r2SCAN predicts that Cd2SiO4 in I-42m, #121 has a heat of formation of -2.03 eV/atom.
HSE06 gives NaLiCs2S2 in C2/m (remark: doubtful: it includes the strain energy of another functional's geometry) a heat of formation of -1.03 eV/atom.
r2SCAN+rVV10 gives W3HfC2As2 in P3m1, #156 (remark: doubtful: it includes the strain energy of another functional's geometry) a heat of formation of -0.19 eV/atom.
PET-OMat-S (machine-learned potential) predicts that Rh2Sn3Pb in Fmm2 has a heat of formation of -0.31 eV/atom.
HSE06 predicts that K6Hg3O (potassium mercury oxide) in C2/m, #12 has a heat of formation of -0.41 eV/atom.
PET-MAD-S 1.6 (machine-learned potential) predicts that YNaSeTe in R3m, #160 has a heat of formation of -1.80 eV/atom.
HSE06 gives SnZn2SiAs4 in I-4, #82 a heat of formation of -0.27 eV/atom.
PET-OMat-S (machine-learned potential) predicts that Al2InPAs2 in I-4m2, #119 has a heat of formation of -0.42 eV/atom.
HSE06 predicts that ScAsO3 in R3m, #160 has a heat of formation of -2.49 eV/atom.
optB86b-vdW gives BSi2Bi in I-42d, #122 (remark: doubtful: it includes the strain energy of another functional's geometry) a heat of formation of 0.30 eV/atom.
MS-PBEl gives CaSrSb (calcium strontium antimonide) in I4/mmm, #139 a heat of formation of -0.80 eV/atom.
LAK gives CdCu2GeS2Se2 in Fmm2, #42 (remark: doubtful: it includes the strain energy of another functional's geometry) a heat of formation of -0.52 eV/atom.
PBEsol gives Y2TiAlC (yttrium titanium aluminum carbide) in P4/mmm, #123 a heat of formation of -0.42 eV/atom.
PBEsol gives NiAl4Sn intermetallic in P4/mmm, #123 a heat of formation of -0.18 eV/atom.
LAK predicts that KAg3ZrSe4 (potassium silver zirconium selenide) in P-43m, #215 (remark: doubtful: it includes the strain energy of another functional's geometry) has a heat of formation of -0.88 eV/atom.
PBEsol predicts that ZnZr3N (zinc zirconium nitride) in Pmmm, #47 has a heat of formation of -0.85 eV/atom.
r2SCAN predicts that Nb2V3Al intermetallic in R-3m, #166 has a heat of formation of -0.16 eV/atom.
HSE06 predicts that Ca2Al3Ge (calcium aluminum germanide) in P-6m2, #187 (remark: doubtful: it includes the strain energy of another functional's geometry) has a heat of formation of -0.33 eV/atom.
HSE06 gives La3Zn2Si (lanthanum zinc silicide) in P4/mmm, #123 (remark: doubtful: it includes the strain energy of another functional's geometry) a heat of formation of -0.40 eV/atom.
HSE06 gives LaYMo2N6 (lanthanum yttrium molybdenum nitride) in Pm, #6 a heat of formation of -0.91 eV/atom.
PET-OMat-S (machine-learned potential) predicts that NiPtGe (nickel platinum germanide) in F-43m, #216 has a heat of formation of -0.29 eV/atom.
PET-OMat-S (machine-learned potential) gives SbBP2 in P3m1, #156 a heat of formation of 0.17 eV/atom.
r2SCAN gives InGaAlAs3 (indium gallium aluminum arsenide) in C222_1, #20 a heat of formation of -0.48 eV/atom.
PBEsol predicts that SnO2 (tin oxide) in Cc, #9 has a heat of formation of -1.31 eV/atom. When SnO2 (rutile, P42/mnm) is measured, the formation enthalpy is -138.8 kcal/mol.
RPA@PBEsol predicts that Fe2P in I4/mcm (remark: doubtful: it includes the strain energy of another functional's geometry) has a heat of formation of -0.17 eV/atom. Measurements on Fe2P (P-62m) find a formation enthalpy of -39 kcal/mol, or -0.564 eV/atom (298 K).
MACE-MPA-0 (machine-learned potential) gives Cu2CaSiS4 in I-42m, #121 a heat of formation of -0.86 eV/atom.
PBEsol gives MgRaAsH in P3m1, #156 a heat of formation of -0.76 eV/atom.
r2SCAN+rVV10 gives In4NAs2P in R3m, #160 (remark: doubtful: it includes the strain energy of another functional's geometry) a heat of formation of -0.14 eV/atom.
PET-OMat-S (machine-learned potential) gives W2Mo2Ir3Pt intermetallic in Cmm2, #35 a heat of formation of -0.33 eV/atom.
MACE-MPA-0 (machine-learned potential) gives Ta3Nb3MoW2Mn3 in Imm2 a heat of formation of -0.10 eV/atom.
PBEsol gives Al3Ga2N3As2 in Imm2, #44 a heat of formation of -0.51 eV/atom.
PBEsol gives TaWPd6 intermetallic in Cmmm, #65 a heat of formation of -0.30 eV/atom.